According to r2SCAN+U, V4HO5 [C2] has a net magnetic moment μ of 0.00 μB per atom. At the r2SCAN+U level, YbVO3 [Pnma] shows a net magnetic moment μ of 0.20 μB per atom. According to HSE06 hybrid DFT, Pb2(BO3)Br [P321] has a net magnetic moment μ of 0.00 μB per atom. According to r2SCAN meta-GGA, NaLaTc2O6 [R32] has a net magnetic moment μ of 0.00 μB per atom. At the r2SCAN+rVV10 level, LiCdAlF6 [P312] shows a net magnetic moment μ of 0.00 μB per atom. At the optB86b-vdW level, HgSe6Br2 [C2/m] shows a net magnetic moment μ of 0.00 μB per atom. According to r2SCAN meta-GGA, NaFeCr4Se8 [F-43m] has a net magnetic moment μ of 0.50 μB per atom. According to r2SCAN meta-GGA, NaTaWO6 [Ima2] has a net magnetic moment μ of 0.00 μB per atom.